Calculated properties

- θ-Al2O3, nitrogen–vacancy defect pair (N_O–Va_Al), charge +3, at a 3-fold site of O, Cs symmetry, local vibrational mode: the 2nd highest of 2: RPBE at r2SCAN's lattice (remark: its lab check passed, but had no case like this) vibrational frequency in the harmonic approximation 1015 cm^-1
- β-Si3N4(0001) with 6.0 NH2 and 6.0 NH per nm², band of the symmetric N-H stretch of weakly hydrogen-bonded NH2 bonded to Hf and Si (one mode per cell) at the reacting site after the step N-H* + Hf(OMe)4 → N-Hf(OMe)3* + MeOH, 1.5 nm² cell: PBEsol (remark: such values missed their lab check in r2SCAN+rVV10; the product may have lower forms) vibrational frequency in the harmonic approximation 3359 cm^-1
- (101) surface of α-cristobalite SiO2 with 4.9 Q³ silanols/nm², band of the N-C stretch of CH2 bonded to C and N (mixed with the N-C stretch of CH3 bonded to N; skeletal bend at Hf bonded to three N and two O; the higher in wavenumber of 2 such; one mode per cell) at the reacting site after the step O-H* + Hf(NEtMe)4 → O-Hf(NEtMe)3* + HNEtMe, 1.6 nm² supercell: rev-vdW-DF2 (remark: such values missed their lab check in r2SCAN+rVV10; the product may have lower forms) vibrational frequency in the harmonic approximation 1146 cm^-1
- hydroxylated β-Ga2O3(010) surface with 5.8 terminal and 5.8 bridging OH groups per nm², band of the bend of OH bonded to two Ga (the highest in wavenumber of 6 such; 2 modes per cell), 1.4 nm² supercell: r2SCAN+rVV10 (remark: such values missed their lab check in r2SCAN+rVV10; noisy force constants) intensity-weighted mean harmonic frequency 1235 cm^-1, harmonic wavenumber after deuteration (H → D) 913 cm^-1
- o-HfO2 [Pca21], nitrogen–hydrogen defect pair (N_O–H_i), charge -2, at a 4-fold site of O, C1 symmetry, local vibrational mode: the 3rd highest of 3: HSE06 at r2SCAN's lattice vibrational frequency in the harmonic approximation 1115 cm^-1
- H-terminated Ge(100)-(2×1) (one H per dimer atom), band of the Ge-H stretch of GeH bonded to three Ge (one mode per cell) at the reacting site before the step Ge-H* + SiMe3(NMe2) → Ge-NMe2* + SiHMe3, 1.3 nm² supercell: PBEsol vibrational frequency in the harmonic approximation 1997 cm^-1
- Si-I, gallium–fluorine defect pair (Ga_Si–F_i), charge 0, C1 symmetry, local vibrational mode: the only one, mainly a stretch of Si-F: r2SCAN vibrational frequency in the harmonic approximation 751 cm^-1, harmonic mode frequency ω (64-site supercell, Brillouin zone sampled at one point) 736 cm^-1, ω_harm (²⁸Si → ³⁰Si at one Si 1.65 Å from defect F) 743 cm^-1
- rutile TiO2, hydrogen–hydrogen defect pair (H_i–H_i), charge +2, C1 symmetry, local vibrational mode: the highest of 4, mainly a stretch of O-H: r2SCAN (remark: the perfect host has unstable modes in r2SCAN) vibrational frequency in the harmonic approximation 3512 cm^-1, harmonic vibrational frequency of the doubly deuterated defect (both H → D) 2555 cm^-1, ω_harm (¹⁶O→¹⁸O, one O at 0.98 Å from defect H) 3501 cm^-1
- H-covered 4H-SiC(000-1) with bilayer steps, band of the bend of SiH bonded to three C (2 modes per cell) at the reacting site before the step SiH2(g) + H* → SiH3* (at a surface Si atom at a step's edge; with very narrow terraces), 2.6 nm² cell: rev-vdW-DF2 (remark: less sure, as it couples to atoms that were held) intensity-weighted mean harmonic frequency 785 cm^-1
- hydrogen-terminated Si0.5Ge0.5(100) (2×1 reconstruction, one hydrogen atom at each end of every dimer), band of the Ge-H stretch of GeH bonded to three Si (one mode per cell) at the reacting site after the step Si-H* + MoO2Cl2 → Si-MoO2Cl* + HCl, 1.2 nm² supercell: r2SCAN+rVV10 (remark: one random arrangement of the alloy; the product may have lower forms) vibrational frequency in the harmonic approximation 2087 cm^-1, fundamental frequency in the Morse oscillator model 2007 cm^-1, harmonic wavenumber after deuteration (H → D) 1486 cm^-1
- gaseous SbClBr2⁺, doublet, cation of: dibromochloroantimony: ωB97X-D3(BJ) harmonic frequency ω_1 (of 6 modes, lowest first) 93 cm^-1, harmonic frequency ω_2 (of 6 modes, lowest first) 116 cm^-1, harmonic frequency ω_3 (of 6 modes, lowest first) 154 cm^-1, harmonic frequency ω_4 (of 6 modes, lowest first) 192 cm^-1, harmonic frequency ω_5 (of 6 modes, lowest first) 275 cm^-1, harmonic frequency ω_6 (of 6 modes, lowest first) 433 cm^-1
- wurtzite ZnO [P63mc], silver–hydrogen defect pair (Ag_Zn–H_i), charge 0, Cs symmetry, local vibrational mode: the 4th highest of 4, mostly of atoms other than the defect's H, in a phonon gap: r2SCAN (remark: its lab check passed, but had no case like this) vibrational frequency in the harmonic approximation 360 cm^-1, harmonic vibrational frequency of the deuterated defect (H → D) 352 cm^-1, ω_harm (¹⁶O→¹⁸O, one O at 0.98 Å from defect H) 344 cm^-1